First-principles data

| compound | symmetry | case | functional | remark | result |
|---|---|---|---|---|---|
| hafnium monocarbide | Fm-3m, No. 225 | Mn replacing Hf (MnHf) | r2SCAN | - | q_Bader(Mn) 1.28 e; local magnetic moment on Mn 2.97 μ_B; relaxation volume -5.5 Å³; shortest Mn-C interatomic distance 2.27 Å |
| dimerized Si(100) (2×1) fully covered by OH/H pairs, one per dimer, with the OH groups in line along one side of the row | - | C atom (in a molecule with no bond to the surface; bonded to 3 C) of intact adsorbed benzaldehyde, coverage 0.85 per nm² | r2SCAN+rVV10 | the surface is metastable, as it has a lower form; at best metastable, as a reacted form is lower | minimum bond distance r_min(C–C) 1.40 Å; length of the longest carbon–carbon bond 1.45 Å; height relative to the topmost heavy atom of the surface before adsorption 2.0 Å |
| the reaction CH3CH2I* → CH3CHI* + H* on Mo(110) precovered with 2.7 CH2CHCH2 per nm² | - | 1.12 nm² cell | harmonic transition-state theory on rev-vdW-DF2 | this method missed its lab check on clean surfaces' barriers; the barrier may be too high, as the path starts above the reactants' lowest state; any barrier to entering the layer is left out; may be too fast, as any rise to the separated fragments isn't counted; a reactant or product has no intact minimum; further bonds break past the saddle | log10 of the probability of reaction per impinging gas molecule at 300 °C, provided the layer does not block it -0.8 |
| fluorinated (-111) surface of monoclinic HfO2 with 18.3 fluorine atoms per square nanometer | - | one impact of a neutral 25 eV He atom, incident along the normal, aimed at a point 0.1 Å from the highest Hf atom, on a line that passes 0.54 Å from F 1.8 Å above the top and 0.10 Å from Hf at the top, slab at 0 K, depths below the host's highest atom, negative above it | r2SCAN molecular dynamics | one trajectory, not a mean | kinetic energy of the projectile at t = 0.4 fs 24.99 eV; kinetic energy of the projectile at t = 2.2 fs 24.90 eV; kinetic energy of the projectile at t = 4.1 fs 23.59 eV; kinetic energy of the projectile at t = 6.2 fs 13.71 eV; kinetic energy of the projectile at t = 7.2 fs 8.96 eV; kinetic energy of the projectile at t = 9.4 fs 15.22 eV |
| C | Fd-3m | N on C's site next to interstitial H, net spin 1 μB at charge +1 and 0 μB at charge 0 | HISS | this method missed its lab check | (0/+) CTL above the VBM 1.10 eV; (0/+) CTL below the CBM 4.92 eV |
| Al replacing Ga, plus added F, near the interface of an amorphous HfO2 layer on amorphous InGaZnO4 | - | 2.9 Å into the amorphous InGaZnO4 from interface 1 | HSE06 | one site in one model; shallow levels aren't counted; its depth differs with its charge | preferred charge state for a Fermi level at the valence band top of amorphous InGaZnO4 1 e; stable charge state at the CBM of amorphous InGaZnO4 -1 e |
| hydroxylated rutile SnO2(110), with 4.7 terminal OH and 4.7 bridging OH per nm² | - | reaction O-H* + Si2Cl6 → O-Si(SiCl3)Cl2* + HCl (first ligand exchange; SiCl3 = trichlorosilyl), 1.29 nm² cell | rev-vdW-DF2//r2SCAN+rVV10 | r2SCAN+rVV10 missed its lab check on barriers; a barrierless path may exist; sensitive to the slab's thickness | activation energy from the adsorbed state 0.43 eV; apparent activation energy (TS relative to the separated reactants) 0.03 eV; reverse barrier from the adsorbed products 0.52 eV; energetic span of the reaction path, desorption included (largest rise from any state to a later one) 0.43 eV |
| Ni2Al3 | P-3m1, No. 164 | vacancy-mediated migration of Y, on Al's site, paired with a vacancy of Al | optB86b-vdW on r2SCAN geometries | not checked against measurements; activation energies built on it missed their lab check | activation energy for migration within the (001) plane 2.35 eV; upper limit on the migration energy for diffusion in all three dimensions 2.70 eV; highest saddle-point energy for solute jumps, relative to the most stable solute–vacancy pair 2.35 eV |
| amorphous Al2O3 with fluorine, reconstructed | - | one impact of a neutral 25 eV Ar atom, incident along the normal, on a line that passes 0.41 Å from Al 1.6 Å below the top and 1.94 Å from O 0.8 Å below the top, slab at 0 K, at the moment of the greatest force on the projectile | r2SCAN molecular dynamics | one trajectory, not a mean; a learned potential made the glass | net force on the projectile 41.9 eV/Å; d(projectile–nearest Al) 1.54 Å; instantaneous penetration depth of the projectile from the topmost host atom (negative above it) 0.22 Å; projectile's kinetic energy 7.70 eV |
| monoclinic gallium(III) oxide | - | interstitial H atom next to a Ga vacancy (H_i–V_Ga), on the Ga site with 4 O neighbours at a mean 1.84 Å, net spin 2 μB at charge 0 and 1 μB at charge -1, in a metastable form at charge 0 | DD-r2SCAN | one charge is never the lowest (negative U); the spin is unsure; such values missed their lab check | vertical luminescence energy for conduction-band electron capture, initial defect charge 0 2.18 eV; vertical excitation energy from the defect level to the CBM, initial charge state -1 5.00 eV |
| boron nitride | F-43m, No. 216 | interstitial H atom next to an interstitial H atom (H_i–H_i), charge 0, C3v symmetry, local vibrational mode: the highest of 3, mainly a stretch of N-H | r2SCAN | - | anharmonic fundamental frequency in the independent-mode approximation 3742 cm^-1; anharmonic wavenumber of the first overtone 7432 cm^-1; anharmonic fundamental ν01 after H → D isotopic substitution 2728 cm^-1; anharmonic H/D frequency ratio 1.372; percentage change in wavenumber from harmonic to anharmonic -1.9 % |
| Pd2Al3 | P-3m1, No. 164 | D513 structure, in shear on (0001) along [-12-10], other stresses relaxed | PBEsol | the same calculation in r2SCAN missed its lab check; the indices depend on the axes' setting, which may be turned 180° about c from the usual one | ideal shear strength (ISS) taken as the first peak in true stress 9.45 GPa |
| gaseous carbonyl sulfide (COS) | - | C atom (bonded to O and S), isolated molecule | all-electron r2SCAN ΔSCF on r2SCAN+rVV10 geometries | - | C 1s binding energy shift relative to C bonded to 4 H in gas-phase CH4 4.54 eV |
| aqueous Si–N cleavage of the SiF3-NHSi(OH)3 cluster model of SiN_x with water as the reactant and H3PO4 as the promoter | - | 3 further explicit waters, etchant at 1 mol/L, associative path | ωB97M-V/SMD//B3LYP-D4 | this method missed its lab check | G_rel of the product complex (25 °C, reference: infinitely separated reactants) -39.7 kJ mol⁻¹ |
| gaseous GeCl3(OEt) | - | name: trichloro(ethoxy)germane | G0W0@ωB97X-D3(BJ)//ωB97X-D3(BJ) | - | EB of occupied level 7 (numbered from the HOMO, degenerate levels grouped) 14.1 eV; EB of occupied level 8 (numbered from the HOMO, degenerate levels grouped) 14.2 eV; EB of occupied level 9 (numbered from the HOMO, degenerate levels grouped) 14.7 eV; EB of occupied level 10 (numbered from the HOMO, degenerate levels grouped) 15.2 eV; EB of occupied level 11 (numbered from the HOMO, degenerate levels grouped) 16.3 eV; EB of occupied level 12 (numbered from the HOMO, degenerate levels grouped) 16.8 eV |
| a-Ga-Zn-O (cation ratio Ga:Zn = 1:1) | - | O atom (bonded to 1 Ga and 2 Zn; 3.88 Å from the defect) at interstitial H (charge +1; as a hydroxyl; nearest metals Zn at 2.5 Å, Ga at 2.5 Å, Ga at 2.5 Å, Ga at 2.6 Å and Zn at 2.8 Å) | r2SCAN | not checked against measurements; a learned potential made the glass; includes a lasting rearrangement of the glass; without the cell's charged background, about 0.2 eV higher per unit of positive charge; with the core hole its sign may differ | initial-state O 1s core-level binding energy shift relative to the O average in the defect-free film -0.53 eV; initial-state O 1s core-level binding energy shift relative to the same atom in the defect-free structure -0.04 eV |
| amorphous In-Ga-Zn-O (In:Ga:Zn = 2:1:3) | - | O atom (neighbours Zn at 1.94 Å (which has 4 O), In at 2.14 Å (5 O), In at 2.18 Å (6 O), In at 2.32 Å (4 O); 3.45 Å from the defect) at an O vacancy holding one H (charge -1; as H on metal; the missing O was bonded to 2 In and 2 Zn; nearest metals Zn at 1.5 Å, In at 1.7 Å, Zn at 2.1 Å, In at 2.5 Å and In at 3.5 Å) | LAK on r2SCAN geometries | such values missed their lab check; a learned potential made the glass; it may ionize in a larger cell; metals trap two of the electrons, and in HSE06 such forms are almost never as stable as charge +1; the sign means little, as η is near 1 | NQCC C_Q for ¹⁷O -1.41 MHz; electric-field-gradient (EFG) asymmetry η 0.96 |
| reaction Ru(acac)2(CO)2* → Ru(acac)2(CO)* + CO* on Ru(0001) precovered with 5.0 CH3 per nm² | - | 1.59 nm² cell, acac: acetylacetonate | r2SCAN+rVV10//rev-vdW-DF2 | the same calculation in rev-vdW-DF2 missed its lab check on clean surfaces' barriers; any barrier to entering the layer is left out | Ea,app (from the gas-phase reactant) -1.78 eV |
| wurtzite gallium(III) nitride | - | Mn replacing Ga next to As replacing N (MnGa–AsN), charge +2, spin 1, about C3v symmetry, nucleus: Mn with 3 N at 1.80 to 1.81 Å and 1 As at 2.23 Å, part of the defect and with the most spin | HSE06 | not checked against measurements | ⁵⁵Mn NQCC (eQV_zz/h) 4.91 MHz; EFG asymmetry (Vxx − Vyy)/Vzz 0.00 |
| tetragonal SrTiO3 | I4/mcm | vanadium (V, which isn't a vacancy) on Ti's site, charge -1, spin 1, about C1 symmetry, nucleus: Ti with 6 O at 1.84 to 2.04 Å, 3.85 Å from the atom with the most spin | HSE06 | hardly checked against measurements for such a metal; some of the distortion may be the host's own | smallest-magnitude principal value of the ⁴⁷Ti hyperfine tensor 0.99 MHz; principal titanium-47 hyperfine parameter of intermediate magnitude 1.31 MHz; principal value of A(⁴⁷Ti) with the largest magnitude 1.36 MHz; core-polarization contribution to the ⁴⁷Ti isotropic hyperfine coupling 0.74 MHz |
| (101) face of α-cristobalite (SiO2) bearing 4.9 single silanols (≡Si–OH) per square nanometre | - | reaction La-O-H* + LaCp3 → La-O-La(C5H5)2* + CpH (next cycle's ligand exchange; following O-H* + LaCp3 → O-La(C5H5)2* + CpH and then O-La(C5H5)2* + H2O → O-La(C5H5)(OH)* + CpH and then O-La(C5H5)(OH)* + H2O → O-La(OH)2* + CpH; the grafted La is bonded to two O and two OH of the surface), 1.63 nm² cell | r2SCAN+rVV10 | the reference surface relaxed to a lower form; the starting fragment isn't quite the equation's | vibrational zero-point contribution to the energy barrier from the adsorbed state -0.16 eV; zero-point energy correction to the transition-state energy relative to the separated reactants -0.13 eV; ZPE correction to the pre-reaction adsorption energy 0.02 eV; ZPE correction to the reaction energy from separated reactants to separated products -0.06 eV |
| step Si3H8* → SiH3SiH2SiH2* + H* on F-precovered CsCl-type RuSi(110) (Ru/Si termination, 12.3 F nm⁻²) | - | 0.97 nm² cell | RPBE//rev-vdW-DF2 | the layer has a lower arrangement that the search missed; the surface itself rearranges; counts from the reactant's rearranged layer; may include a further rebuilding of the surface; the clean surface was searched harder than the layer; the top lies below the separated reactants or products | change in transition-state energy from the clean surface, with both energies relative to the gas 2.15 eV |
| amorphous In-Ga-Zn-O (In:Ga:Zn = 2:1:2) | - | O atom (bonded to 2 In and 1 Zn; 3.41 Å from the defect) at interstitial H (charge -1; as a hydroxyl; nearest metals Zn at 2.5 Å, In at 2.8 Å, In at 3.0 Å, In at 3.1 Å and Zn at 3.2 Å) | LAK on r2SCAN geometries | such values missed their lab check; a learned potential made the glass; metals trap two of the electrons, and in HSE06 such forms are almost never as stable as charge +1 | NQCC C_Q for ¹⁷O 4.82 MHz |
| unmodified RuO2 (110) surface | - | ordered monolayer of the thiol C4H10S (R-SH → RS* + H*, R = butyl, H* on a surface anion), 5.1 molecules per nm², 2 per cell | rev-vdW-DF2 | r2SCAN+rVV10's magnetism here may be an artefact; without spin, though the layer may be magnetic | total number of gauche linkages in the tails 0 per cell; number of adsorbate–surface bonds averaged over the molecules 1 per molecule; average adsorbate–substrate bond length d(S–Ru) 2.32 Å |
| platinum | Fm-3m, No. 225 | Mn replacing Pt at the peak of the γ-surface path for a 1/6[11-2] displacement on (111) | PBEsol on r2SCAN geometries | not checked against measurements | segregation energy at the site closest to the fault plane (negative = bound) 0.029 eV; E_seg at the most stable site near the fault, negative for binding -0.038 eV |
| gaseous Cu(nacnac)(NH3) | - | name: ammine(N,N'-dimethyl-2,4-pentanediiminato)copper | G0W0@ωB97X-D3(BJ)//ωB97X-D3(BJ) | not checked against measurements | EB of occupied level 25 (numbered from the HOMO, degenerate levels grouped) 21.9 eV; EB of occupied level 26 (numbered from the HOMO, degenerate levels grouped) 22.9 eV; EB of occupied level 27 (numbered from the HOMO, degenerate levels grouped) 23.5 eV; EB of occupied level 28 (numbered from the HOMO, degenerate levels grouped) 27.1 eV; EB of occupied level 29 (numbered from the HOMO, degenerate levels grouped) 29.0 eV |
| ordered In0.125Al0.875N | Cm, No. 8 | Pd replacing Al (PdAl), an ordered alloy, on the 2a site with 4 N neighbours at a mean 1.91 Å | HSE06 | less sure for a partly filled d or f shell; the host's gap may be too narrow | (0/+) CTL above the VBM 0.89 eV; (0/+) CTL below the CBM 3.65 eV; (-/0) CTL above the VBM 2.12 eV; (-/0) CTL below the CBM 2.42 eV; (2-/-) CTL above the VBM 3.14 eV; (2-/-) CTL below the CBM 1.40 eV |
| monoclinic zirconium dioxide | - | Sr replacing Zr next to N replacing O (SrZr–NO), charge +2, spin 1/2, on the O site with 3 Zr at a mean 2.09 Å, about C1 symmetry, nucleus: Sr with 7 O at 2.28 to 3.05 Å, part of the defect, 3.39 Å from the atom with the most spin | r2SCAN on HSE06 geometries | the isotropic part lacks core polarization | ⁸⁷Sr Fermi contact constant a -0.54 MHz; axial part (A∥ − A_iso)/2 of the ⁸⁷Sr hyperfine interaction -0.17 MHz |
| clean Rh(111) | - | ordered monolayer of the thiol C10H5F17S (R-SH → RS* + ½ H2, R = 1H,1H,2H,2H-perfluorodecyl) | BEEF-vdW on rev-vdW-DF2 geometries | this kind of calculation missed its lab check | molecular areal density of lowest energy per molecule (candidates 2.3, 2.68 and 3.22) 3.22 molecules/nm² |
| bare bixbyite Y2O3(111) | - | surface Y atom (bonded to 5 O, and to F of the adsorbate; 0.9 Å below the adsorbate-free surface's top heavy atom; one of 2 alike) beside reacted MoF6 (split into F5Mo (on O and Y) and F (on Y)), coverage 0.52 per nm² | PBEsol ΔSCF on r2SCAN+rVV10 geometries | its lab check passed, but had no case like this; its calibration, in a metal, may not carry over; other products may be lower; less sure for a transition metal in a compound | EB(Y 3d5/2) (adsorbate-free surface E_vac = 0, calibrated to one experimental line) 161.01 eV |
| amorphous In-Ga-Zn-O (In:Ga:Zn = 2:3:1) | - | O atom (of those within 4 Å) whose 1s level changes most at an O vacancy holding one H (charge +1) | HSE06 on r2SCAN geometries | such values missed their lab check; a learned potential made the glass; some sites include a lasting rearrangement of the glass | mean abs(C_Q) of ¹⁷O bonded to 2 In and 2 Ga (3 sites) 2.77 MHz; mean abs(C_Q) of ¹⁷O bonded to 1 In and 2 Ga (5 sites) 5.89 MHz; ¹⁷O quadrupole coupling constant magnitude C_Q averaged over the 4 sites where the ¹⁷O bonds to 1 In, 1 Ga and 1 Zn 5.02 MHz |
| β-silicon nitride | P63/m, No. 176 | Ge replacing Si next to C replacing Si (GeSi–CSi), charge +1, spin 1/2, about C1 symmetry, nucleus: N with 3 Si at 1.74 to 1.75 Å, 2.79 Å from the atom with the most spin | PBEsol on HSE06 geometries | - | isotropic part of the nitrogen-14 hyperfine tensor 4.78 MHz; axial part b of the ¹⁴N hyperfine interaction (A∥ = a_iso + 2b) 4.65 MHz; ¹⁴N quadrupole coupling constant e²qQ/h -1.58 MHz; site spin magnetisation (Voronoi-cell integration) 0.086 electrons |